Relaxed structures from a DFT study of a Ge vacancy near the interface of GeO2 on Ge(001)

They can include metastable forms and reference structures, such as a clean host or a free molecule. Learned potentials proposed many of the starting structures, and made any amorphous part.

A periodic cell (Ge123H6O63), relaxed in r2SCAN:
192
Lattice="11.3532 0 0 0 11.3532 0 0.4811 -0.3806 28.5721" pbc="T T T"
O 4.935 4.76 0.049
O 9.135 8.026 0.485
O 5.786 0.684 0.621
Ge 8.005 6.635 0.575
O 3.101 2.739 0.834
H 0.027 5.317 1.176
Ge 2.014 7.458 1.248
Ge 9.877 9.485 1.181
Ge 7.214 1.505 1.316
Ge 1.972 1.534 1.48
Ge 4.23 3.969 1.464
Ge 10.395 4.246 1.648
Ge 3.944 9.078 1.812
Ge 8.59 11.178 2.537
Ge 6.042 8.105 2.575
Ge 0.231 8.486 2.643
Ge 2.925 5.63 2.667
Ge 8.697 5.606 2.755
Ge 3.091 11.174 2.809
Ge 0.261 2.624 2.876
Ge 5.857 2.813 2.856
Ge 7.099 9.858 4.043
Ge 10.001 1.238 4.079
Ge 4.308 7.074 4.118
Ge 10.102 7.11 4.098
Ge 4.466 1.317 4.221
Ge 1.562 4.224 4.187
Ge 7.21 4.295 4.2
Ge 1.486 9.928 4.21
Ge 8.647 2.776 5.517
Ge 8.637 8.541 5.484
Ge 11.404 -0.05 5.619
Ge 3.011 2.799 5.569
Ge 0.105 5.64 5.565
Ge 5.773 5.702 5.597
Ge 2.907 8.463 5.589
Ge 5.855 11.272 5.622
Ge 1.541 1.386 6.964
Ge 7.257 1.37 7.007
Ge 4.404 4.214 7.019
Ge 10.067 4.183 6.971
Ge 1.524 7.028 7.023
Ge 7.253 7.105 6.953
Ge 4.385 9.86 6.996
Ge 10.024 9.865 7.033
Ge 2.957 -0.052 8.377
Ge 0.145 2.788 8.413
Ge 5.831 2.784 8.423
Ge 2.962 5.616 8.442
Ge 8.635 5.629 8.36
Ge 11.459 8.442 8.436
Ge 5.822 8.464 8.421
Ge 8.646 -0.045 8.46
Ge 4.368 1.362 9.815
Ge 7.243 4.228 9.818
Ge 4.411 7.036 9.85
Ge 10.033 7.017 9.843
Ge 1.561 9.875 9.812
Ge 10.097 1.368 9.858
Ge 1.548 4.188 9.872
Ge 7.209 9.886 9.876
Ge 8.68 2.835 11.232
Ge 2.992 8.481 11.247
Ge 5.746 -0.058 11.263
Ge 11.522 -0.081 11.255
Ge 2.985 2.763 11.286
Ge 5.812 5.595 11.27
Ge 11.463 5.611 11.268
Ge 8.631 8.443 11.283
Ge 7.185 1.434 12.564
Ge 1.562 7.049 12.632
Ge 1.598 1.296 12.707
Ge 4.396 4.193 12.724
Ge 10.081 4.199 12.738
Ge 7.202 7.013 12.709
Ge 10.108 9.854 12.672
Ge 4.357 9.881 12.757
Ge 8.608 0.005 13.887
Ge 11.545 2.719 14.087
Ge 5.831 2.759 14.131
Ge 2.936 5.635 14.085
Ge 8.649 5.643 14.149
Ge 5.758 8.411 14.142
Ge 11.563 8.432 14.126
Ge 2.964 -0.078 14.27
Ge 7.301 9.894 15.315
Ge 10.044 1.279 15.388
Ge 1.607 4.143 15.505
Ge 4.504 1.298 15.643
Ge 7.239 4.195 15.56
Ge 10.155 7.002 15.556
Ge 4.248 7.054 15.617
Ge 1.539 9.815 15.745
Ge 9.15 8.978 16.588
Ge 8.924 2.915 16.8
Ge 10.87 10.803 16.76
Ge 6.01 -0.193 16.9
Ge 3.327 3.056 16.933
Ge 11.327 5.302 16.889
Ge 5.616 5.482 16.873
O 10.071 4.135 17.335
Ge 2.95 8.439 17.303
O 4.471 4.287 17.545
H 6.899 0.665 17.799
H 0.565 5.694 18.224
O 6.396 6.454 18.151
O 8.401 8.849 18.205
O 8.445 2.175 18.349
O 10.779 0.183 18.395
O 2.565 2.421 18.404
Ge 4.731 9.731 18.414
O 2.103 7.488 18.62
O 3.995 11.066 19.313
O 10.701 7.543 19.359
O 6.764 3.933 19.601
Ge 6.373 7.207 19.733
Ge 9.199 8.409 19.695
O 5.546 8.748 19.661
Ge 0.973 8.058 19.845
O 1.105 9.801 19.751
Ge 8.254 3.02 19.859
Ge 11.048 10.824 19.961
Ge 2.628 2.892 20.085
O 9.666 3.969 20.2
O 3.866 4.09 20.339
O 7.975 7.431 20.449
O 1.145 3.717 20.451
O 9.695 9.858 20.559
Ge 5.515 4.418 20.749
O 5.59 6.154 20.905
Ge 3.999 0.182 20.981
O 11.427 0.765 21.037
O 2.839 1.481 21.098
O 8.039 1.926 21.208
Ge 11.002 3.904 21.318
O 5.604 0.703 21.428
O 1.272 7.65 21.52
O 10.93 5.484 22.003
O 3.612 10.141 21.955
Ge 6.575 1.941 22.172
O 5.901 3.56 22.231
Ge 11.201 1.137 22.731
O 10.793 2.831 22.675
Ge 0.458 6.739 22.791
O 5.852 8.422 22.958
O 9.908 0.155 23.312
Ge 4.465 9.455 23.31
O 3.454 2.659 23.659
O 10.494 7.56 23.65
O 1.224 0.92 23.8
O 6.942 1.556 23.819
O 1.746 6.189 23.85
O 7.769 6.387 23.871
H 3.931 3.431 23.988
O 4.712 6.086 24.03
Ge 6.179 7.103 24.093
O 3.251 8.559 24.183
O 4.988 10.784 24.322
Ge 3.201 6.857 24.58
Ge 6.518 0.139 24.737
Ge 2.147 2.123 24.684
Ge 9.33 6.727 24.695
O 7.872 10.378 24.727
Ge 9.477 -0.246 24.965
O 1.153 3.514 25.027
O 10.17 5.23 25.064
O 10.565 9.84 25.447
O 6.037 7.784 25.712
H 9.448 0.937 25.91
Ge 11.299 4.286 26.014
O 2.898 1.382 26.088
O 8.868 7.669 26.112
O 3.081 6.59 26.303
O 6.313 0.743 26.369
O 1.809 10.082 26.449
O 10.382 2.996 26.785
O 0.47 7.708 26.756
Ge 11.575 9.433 26.787
Ge 7.311 7.988 26.885
Ge 2.73 0.015 27.151
O 0.825 5.108 27.296
Ge 1.708 6.636 27.414
O 7.079 9.598 27.557
Ge 5.963 10.952 27.636
O 4.242 10.585 27.653
O 8.826 4.941 27.974
H 5.928 3.787 28.056
Ge 9.568 3.357 28.31
O 7.094 6.941 28.27
O 10.891 9.988 28.303
O 8.346 2.083 28.524
O 1.799 0.497 28.553

A periodic cell (Ge123H6O63), relaxed in r2SCAN:
192
Lattice="11.3532 0 0 0 11.3532 0 0.4811 -0.3806 28.5721" pbc="T T T"
O 9.094 8.077 0.459
O 5.779 0.688 0.564
Ge 8.019 6.662 0.587
O 3.153 2.79 0.825
Ge 3.966 9.289 1.003
H 11.347 5.352 1.189
Ge 2.086 7.508 1.224
Ge 9.924 9.479 1.192
Ge 7.197 1.511 1.275
Ge 4.265 4.037 1.435
Ge 2.049 1.555 1.456
Ge 10.37 4.267 1.643
Ge 8.613 11.192 2.482
Ge 0.266 8.434 2.629
Ge 2.929 5.658 2.658
Ge 3.184 11.081 2.728
Ge 5.858 2.817 2.825
Ge 8.673 5.617 2.806
Ge 0.277 2.635 2.852
Ge 5.37 8.676 2.909
Ge 7.201 9.87 4.048
Ge 10.052 1.199 4.062
Ge 10.148 7.078 4.11
Ge 1.56 9.886 4.149
Ge 4.483 1.276 4.168
Ge 1.608 4.199 4.182
Ge 7.24 4.217 4.223
Ge 4.367 6.917 4.22
Ge 8.699 2.712 5.523
Ge 8.665 8.471 5.501
Ge 3.04 2.744 5.559
Ge 0.142 5.593 5.572
Ge 2.939 8.418 5.585
Ge 0.11 11.24 5.58
Ge 5.87 11.254 5.617
Ge 5.818 5.578 5.66
Ge 1.561 1.339 6.95
Ge 7.294 1.325 7.015
Ge 10.097 4.142 6.972
Ge 1.55 6.987 7.026
Ge 7.266 7.05 6.969
Ge 4.41 9.821 6.986
Ge 10.058 9.835 7.016
Ge 4.422 4.127 7.051
Ge 2.976 -0.09 8.37
Ge 0.172 2.744 8.41
Ge 5.856 2.716 8.443
Ge 2.987 5.569 8.444
Ge 8.665 5.587 8.365
Ge 5.841 8.426 8.422
Ge 11.479 8.404 8.431
Ge 8.68 -0.087 8.461
Ge 4.39 1.302 9.824
Ge 7.269 4.184 9.816
Ge 4.431 6.996 9.849
Ge 10.059 6.972 9.844
Ge 1.583 9.832 9.806
Ge 10.124 1.329 9.859
Ge 1.571 4.143 9.871
Ge 7.237 9.844 9.872
Ge 8.702 2.794 11.232
Ge 3.01 8.44 11.247
Ge 0.195 -0.121 11.253
Ge 5.769 -0.112 11.268
Ge 3.01 2.72 11.284
Ge 5.836 5.554 11.265
Ge 11.487 5.567 11.267
Ge 8.655 8.4 11.279
Ge 7.198 1.397 12.559
Ge 1.58 7.009 12.629
Ge 1.622 1.256 12.706
Ge 4.417 4.155 12.719
Ge 10.101 4.16 12.735
Ge 7.221 6.976 12.704
Ge 10.127 9.814 12.666
Ge 4.375 9.836 12.76
Ge 8.621 -0.034 13.876
Ge 5.844 2.722 14.131
Ge 11.567 2.682 14.078
Ge 2.957 5.599 14.078
Ge 8.669 5.608 14.141
Ge 5.773 8.368 14.142
Ge 11.581 8.393 14.121
Ge 2.985 -0.117 14.271
Ge 7.31 9.861 15.308
Ge 10.061 1.242 15.366
Ge 1.627 4.11 15.496
Ge 7.255 4.167 15.548
Ge 4.261 7.016 15.616
Ge 10.17 6.969 15.55
Ge 4.516 1.266 15.65
Ge 1.556 9.775 15.739
Ge 9.161 8.947 16.575
Ge 10.884 10.768 16.738
Ge 8.943 2.884 16.768
Ge 3.333 3.027 16.938
Ge 11.347 5.271 16.878
Ge 5.633 5.451 16.868
Ge 6.022 11.126 16.9
O 10.095 4.097 17.307
Ge 2.96 8.399 17.306
O 4.491 4.251 17.536
H 6.916 0.626 17.798
O 6.396 6.451 18.135
H 0.581 5.656 18.216
O 8.405 8.83 18.189
O 8.453 2.159 18.316
O 10.788 0.16 18.364
O 2.543 2.425 18.408
Ge 4.732 9.706 18.413
O 2.113 7.45 18.624
O 10.701 7.519 19.329
O 3.979 11.033 19.311
O 6.776 3.935 19.563
Ge 6.384 7.194 19.723
Ge 9.207 8.394 19.679
O 5.558 8.736 19.661
O 1.113 9.771 19.712
Ge 8.266 3.02 19.817
Ge 0.969 8.031 19.833
Ge 11.065 10.806 19.931
Ge 2.63 2.891 20.092
O 9.676 3.975 20.16
O 3.875 4.089 20.305
O 7.985 7.419 20.438
O 1.158 3.718 20.5
O 9.712 9.844 20.534
Ge 5.524 4.408 20.718
O 5.6 6.142 20.892
Ge 4.001 0.164 20.976
O 11.466 0.756 20.985
O 2.864 1.479 21.096
O 8.049 1.902 21.142
Ge 10.982 3.896 21.315
O 5.615 0.676 21.399
O 1.224 7.646 21.52
O 10.899 5.463 22.029
O 3.596 10.14 21.97
Ge 6.595 1.923 22.117
O 5.92 3.54 22.188
O 10.702 2.782 22.625
Ge 11.228 1.119 22.681
Ge 0.401 6.748 22.797
O 5.821 8.436 23.002
O 10.035 0.02 23.263
Ge 4.441 9.477 23.344
O 3.404 2.855 23.568
O 10.424 7.568 23.64
O 1.281 1.004 23.719
O 6.997 1.549 23.754
O 7.71 6.395 23.849
O 1.686 6.242 23.876
H 3.934 3.565 23.952
O 4.646 6.089 23.999
Ge 6.119 7.087 24.105
O 3.242 8.586 24.248
O 5 10.833 24.302
Ge 2.126 2.265 24.597
Ge 3.158 6.871 24.601
O 7.89 10.355 24.62
Ge 6.562 0.143 24.681
Ge 9.259 6.732 24.686
Ge 9.494 -0.283 24.906
O 1.048 3.593 24.923
O 10.082 5.233 25.046
O 10.448 9.769 25.547
H 9.462 0.957 25.776
O 5.97 7.685 25.762
O 2.862 1.599 26.038
Ge 11.24 4.323 25.984
O 8.795 7.595 26.153
O 6.461 0.762 26.312
O 3.074 6.532 26.312
O 1.714 10.328 26.299
O 0.582 7.787 26.742
O 10.356 3.019 26.769
Ge 11.614 9.494 26.789
Ge 7.248 7.961 26.913
Ge 2.713 0.186 27.037
O 0.746 5.144 27.274
Ge 1.709 6.621 27.446
O 4.244 10.746 27.383
O 7.053 9.603 27.49
Ge 5.973 -0.354 27.554
O 8.812 4.968 28
Ge 9.553 3.367 28.297
O 7.033 6.942 28.358
O 11.02 9.996 28.363
O 1.859 0.577 28.513
O 8.413 2.029 28.501
O 5.498 4.232 28.516
H 5.725 5.173 28.476

A periodic cell (Ge123H6O63, charge -1, net moment 1 μB), relaxed in r2SCAN:
192
Lattice="11.3532 0 0 0 11.3532 0 0.4811 -0.3806 28.5721" pbc="T T T"
O 8.543 8.506 0.263
O 5.329 4.884 0.484
Ge 6.873 5.77 0.467
O 5.633 0.811 0.627
O 3.17 2.954 0.834
Ge 9.681 9.58 1.012
H 11.108 5.453 1.155
Ge 1.937 7.45 1.317
Ge 7.125 1.453 1.365
Ge 2.009 1.702 1.351
Ge 3.819 9.115 1.444
Ge 10.168 4.331 1.591
Ge 4.297 4.069 1.665
Ge 11.347 8.431 2.519
Ge 8.535 11.182 2.542
Ge 8.335 5.577 2.643
Ge 2.981 11.154 2.645
Ge 0.164 2.7 2.748
Ge 5.697 8.246 2.75
Ge 2.859 5.662 2.777
Ge 5.81 2.74 2.97
Ge 9.979 1.244 4.034
Ge 9.909 7.026 3.99
Ge 7.097 9.828 4.047
Ge 1.373 9.874 4.056
Ge 4.349 1.196 4.181
Ge 1.471 4.186 4.18
Ge 7.162 4.21 4.298
Ge 4.306 6.961 4.269
Ge 2.923 2.72 5.543
Ge 8.629 2.707 5.547
Ge 11.323 5.591 5.508
Ge 2.816 8.446 5.535
Ge 8.554 8.449 5.481
Ge 11.363 11.25 5.549
Ge 5.76 11.195 5.611
Ge 5.703 5.567 5.697
Ge 1.465 1.318 6.947
Ge 7.186 1.299 6.988
Ge 4.308 4.1 7.05
Ge 10.008 4.141 6.989
Ge 1.422 6.989 6.959
Ge 7.176 7.036 6.978
Ge 4.294 9.801 6.989
Ge 9.965 9.819 6.98
Ge 2.891 -0.094 8.375
Ge 8.582 -0.11 8.434
Ge 5.765 2.701 8.432
Ge 11.443 2.736 8.408
Ge 2.866 5.566 8.405
Ge 8.577 5.584 8.378
Ge 5.742 8.409 8.419
Ge 11.39 8.401 8.406
Ge 4.311 1.296 9.828
Ge 10.032 1.311 9.837
Ge 7.181 4.168 9.812
Ge 4.333 6.974 9.829
Ge 9.982 6.975 9.84
Ge 1.5 9.818 9.797
Ge 1.489 4.138 9.866
Ge 7.15 9.83 9.864
Ge 11.468 -0.127 11.238
Ge 8.626 2.78 11.222
Ge 2.936 8.429 11.236
Ge 5.698 -0.116 11.265
Ge 2.938 2.723 11.285
Ge 5.75 5.546 11.255
Ge 11.412 5.565 11.261
Ge 8.578 8.398 11.28
Ge 7.134 1.385 12.561
Ge 1.515 6.998 12.624
Ge 1.546 1.25 12.696
Ge 4.35 4.153 12.725
Ge 10.032 4.151 12.724
Ge 7.147 6.965 12.697
Ge 4.311 9.826 12.749
Ge 10.061 9.815 12.664
Ge 8.565 -0.033 13.887
Ge 5.793 2.723 14.128
Ge 11.503 2.681 14.079
Ge 2.896 5.599 14.086
Ge 8.604 5.596 14.134
Ge 5.716 8.368 14.139
Ge 11.529 8.395 14.11
Ge 2.923 -0.122 14.257
Ge 7.264 9.85 15.315
Ge 10.005 1.244 15.384
Ge 1.575 4.099 15.502
Ge 10.117 6.966 15.525
Ge 4.462 1.264 15.629
Ge 7.211 4.152 15.561
Ge 4.211 7.021 15.618
Ge 1.517 9.765 15.738
Ge 9.128 8.937 16.575
Ge 10.847 10.759 16.731
Ge 8.906 2.889 16.814
Ge 5.986 -0.205 16.883
Ge 3.3 3.019 16.938
Ge 11.303 5.287 16.865
Ge 5.596 5.459 16.858
O 10.038 4.135 17.321
Ge 2.945 8.417 17.323
O 4.461 4.248 17.519
H 6.887 0.67 17.756
O 6.367 6.476 18.107
H 0.541 5.711 18.189
O 8.429 8.802 18.209
O 10.766 0.14 18.36
O 8.479 2.194 18.393
O 2.556 2.392 18.418
Ge 4.732 9.732 18.424
O 2.118 7.462 18.645
O 10.732 7.504 19.416
O 4.023 11.055 19.351
O 6.864 4.033 19.617
O 5.602 8.768 19.642
Ge 6.387 7.206 19.705
Ge 9.226 8.378 19.707
O 1.115 9.781 19.731
Ge 8.336 3.093 19.883
Ge 1.004 8.04 19.888
Ge 11.061 10.81 19.935
Ge 2.678 2.862 20.102
O 9.755 4.044 20.218
O 3.958 4.024 20.275
O 7.989 7.392 20.43
O 1.222 3.722 20.489
O 9.709 9.848 20.544
Ge 5.565 4.448 20.743
O 5.539 6.187 20.852
Ge 4.077 0.182 21.02
O 11.467 0.788 20.953
O 2.881 1.452 21.114
O 8.112 1.998 21.225
O 5.673 0.792 21.384
Ge 11.08 3.942 21.355
O 1.352 7.679 21.556
O 3.743 10.138 22.004
O 11.093 5.497 22.093
Ge 6.641 2.002 22.18
O 5.967 3.623 22.232
Ge 11.307 1.14 22.663
O 10.804 2.81 22.65
Ge 0.631 6.753 22.884
O 5.995 8.536 23.149
O 10.13 0.035 23.257
Ge 4.582 9.533 23.417
O 3.436 2.941 23.474
O 1.379 1.016 23.673
O 7.027 1.646 23.822
O 10.713 7.57 23.794
H 4.026 3.581 23.891
O 2.003 6.24 23.855
O 7.941 6.57 23.959
O 4.968 6.276 24.332
O 3.378 8.662 24.337
O 5.069 10.965 24.299
Ge 6.421 7.341 24.412
Ge 2.238 2.268 24.551
O 7.979 10.465 24.641
Ge 3.379 6.948 24.716
Ge 6.633 0.221 24.752
Ge 9.484 6.773 24.824
Ge 9.587 -0.204 24.914
O 1.165 3.552 25.014
O 10.222 5.193 25.065
O 10.501 9.835 25.583
H 9.605 1.064 25.74
O 3.097 1.552 25.891
Ge 11.33 4.281 26.044
O 6.509 8.112 25.957
O 9.147 7.534 26.348
O 1.784 10.374 26.272
O 6.532 0.789 26.393
O 3.157 6.608 26.416
O 10.426 2.967 26.796
O 0.657 7.854 26.821
Ge 11.687 9.565 26.812
Ge 2.838 0.211 26.968
O 0.815 5.161 27.311
Ge 7.756 8.081 27.351
O 4.321 10.732 27.378
Ge 1.757 6.652 27.49
Ge 6.047 -0.345 27.633
O 8.325 4.509 27.843
O 7.232 9.743 27.829
Ge 9.453 3.209 28.248
O 6.831 6.853 28.259
O 1.926 0.776 28.352
O 11.137 10.108 28.386
O 8.547 1.723 28.569
H 4.685 8.928 28.565

A periodic cell (Ge123H6O63), relaxed in r2SCAN:
192
Lattice="11.3532 0 0 0 11.3532 0 0.4811 -0.3806 28.5721" pbc="T T T"
O 8.524 8.516 0.279
O 5.318 4.9 0.491
Ge 6.851 5.798 0.466
O 5.628 0.814 0.628
O 3.171 2.953 0.827
Ge 9.687 9.58 0.993
H 11.095 5.478 1.161
Ge 1.994 1.715 1.328
Ge 1.913 7.433 1.289
Ge 7.115 1.468 1.353
Ge 3.773 9.114 1.388
Ge 10.149 4.357 1.587
Ge 4.292 4.068 1.662
Ge 11.346 8.432 2.511
Ge 8.557 11.207 2.509
Ge 2.97 11.159 2.648
Ge 0.146 2.719 2.746
Ge 8.314 5.605 2.661
Ge 2.843 5.66 2.762
Ge 5.563 8.39 2.859
Ge 5.809 2.744 2.968
Ge 9.986 1.245 4.033
Ge 9.923 7.024 3.989
Ge 7.153 9.851 4.035
Ge 1.374 9.866 4.051
Ge 4.355 1.195 4.168
Ge 1.472 4.181 4.179
Ge 7.167 4.203 4.3
Ge 4.297 6.919 4.281
Ge 2.929 2.716 5.545
Ge 11.327 5.586 5.515
Ge 8.568 8.44 5.493
Ge 2.811 8.457 5.547
Ge 8.638 2.7 5.553
Ge 5.752 11.187 5.612
Ge 11.371 11.25 5.551
Ge 5.72 5.554 5.715
Ge 1.472 1.316 6.948
Ge 7.202 1.283 6.987
Ge 10.014 4.135 6.992
Ge 1.433 6.973 6.962
Ge 7.182 7.037 6.986
Ge 4.303 9.792 6.997
Ge 9.979 9.819 6.984
Ge 4.313 4.09 7.056
Ge 2.893 -0.093 8.382
Ge 5.772 2.687 8.433
Ge 11.449 2.732 8.415
Ge 2.874 5.556 8.416
Ge 8.586 5.579 8.383
Ge 5.751 8.405 8.433
Ge 11.401 8.398 8.409
Ge 8.594 11.238 8.444
Ge 4.321 1.288 9.834
Ge 10.043 1.305 9.845
Ge 7.192 4.159 9.812
Ge 4.34 6.967 9.837
Ge 9.993 6.968 9.843
Ge 1.51 9.811 9.802
Ge 1.496 4.129 9.873
Ge 7.161 9.826 9.873
Ge 11.477 -0.133 11.246
Ge 8.633 2.775 11.229
Ge 2.944 8.422 11.245
Ge 5.707 -0.122 11.274
Ge 2.946 2.716 11.293
Ge 5.759 5.536 11.259
Ge 11.419 5.559 11.268
Ge 8.591 8.391 11.286
Ge 7.141 1.381 12.568
Ge 1.522 6.992 12.63
Ge 1.556 1.242 12.703
Ge 4.36 4.146 12.731
Ge 10.04 4.144 12.73
Ge 7.157 6.957 12.7
Ge 10.07 9.808 12.671
Ge 4.319 9.821 12.757
Ge 8.571 -0.04 13.893
Ge 5.801 2.718 14.137
Ge 11.51 2.675 14.085
Ge 2.904 5.594 14.091
Ge 8.612 5.59 14.14
Ge 5.723 8.359 14.144
Ge 11.538 8.389 14.117
Ge 2.932 -0.128 14.266
Ge 7.269 9.844 15.318
Ge 10.01 1.24 15.388
Ge 1.582 4.095 15.505
Ge 10.125 6.96 15.531
Ge 4.469 1.259 15.638
Ge 7.218 4.15 15.567
Ge 4.216 7.017 15.623
Ge 1.523 9.76 15.745
Ge 9.132 8.931 16.58
Ge 10.851 10.755 16.734
Ge 8.912 2.886 16.819
Ge 5.993 -0.211 16.889
Ge 3.305 3.016 16.944
Ge 11.312 5.282 16.87
Ge 5.602 5.456 16.866
O 10.048 4.13 17.32
Ge 2.95 8.414 17.333
O 4.467 4.243 17.52
H 6.899 0.666 17.755
O 6.364 6.483 18.109
H 0.553 5.705 18.193
O 8.432 8.795 18.21
O 10.765 0.136 18.359
O 8.477 2.196 18.394
O 2.552 2.395 18.419
Ge 4.737 9.732 18.433
O 2.119 7.46 18.647
O 4.023 11.059 19.349
O 10.734 7.5 19.416
O 6.851 4.031 19.613
Ge 6.388 7.206 19.712
Ge 9.229 8.373 19.711
O 5.605 8.771 19.65
O 1.116 9.78 19.73
Ge 8.327 3.098 19.883
Ge 1.004 8.039 19.89
Ge 11.06 10.807 19.936
Ge 2.668 2.871 20.103
O 9.742 4.053 20.219
O 3.944 4.036 20.275
O 7.99 7.389 20.434
O 1.208 3.728 20.483
O 9.71 9.844 20.545
Ge 5.555 4.45 20.742
O 5.538 6.188 20.856
Ge 4.069 0.189 21.018
O 11.462 0.789 20.95
O 2.873 1.458 21.112
O 8.105 2 21.223
O 5.666 0.787 21.394
Ge 11.068 3.948 21.353
O 1.349 7.679 21.56
O 3.73 10.147 22.004
O 11.079 5.498 22.103
Ge 6.635 2.006 22.176
O 5.955 3.623 22.23
O 10.797 2.814 22.648
Ge 11.292 1.142 22.657
Ge 0.619 6.757 22.884
O 10.108 0.04 23.25
O 5.987 8.548 23.155
Ge 4.57 9.542 23.415
O 3.42 2.942 23.465
O 1.358 1.012 23.678
O 7.023 1.65 23.819
O 10.707 7.576 23.803
H 4.014 3.578 23.883
O 1.985 6.242 23.868
O 7.931 6.582 23.965
O 4.959 6.279 24.33
O 3.366 8.667 24.332
O 5.053 10.966 24.315
Ge 6.407 7.348 24.41
Ge 2.225 2.267 24.539
Ge 6.62 0.23 24.747
Ge 3.37 6.953 24.705
O 7.963 10.469 24.657
Ge 9.473 6.785 24.826
Ge 9.573 -0.196 24.906
O 1.155 3.55 25.016
O 10.203 5.203 25.075
O 10.491 9.841 25.575
H 9.6 1.069 25.737
O 3.088 1.554 25.883
Ge 11.319 4.285 26.034
O 6.484 8.1 25.969
O 1.791 10.356 26.27
O 6.515 0.808 26.389
O 3.151 6.623 26.413
O 9.13 7.539 26.359
O 10.409 2.982 26.8
O 0.628 7.852 26.829
Ge 11.679 9.568 26.795
Ge 2.833 0.21 26.951
O 0.807 5.156 27.309
Ge 7.734 8.094 27.344
O 4.312 10.74 27.399
Ge 1.741 6.65 27.463
Ge 6.04 -0.329 27.624
O 8.313 4.553 27.848
O 7.224 9.757 27.826
Ge 9.432 3.239 28.239
O 1.918 0.775 28.34
O 6.805 6.901 28.308
O 11.138 10.111 28.376
H 4.731 8.929 28.541
O 8.523 1.758 28.562
